| crystal | space group | method | theoretical absolute difference between the G0W0 band gap and 0.95 eV [eV] |
|---|---|---|---|
| GeAs4Te7 | P-3m1, #164 | derived from G0W0@r²SCAN | 0.65 |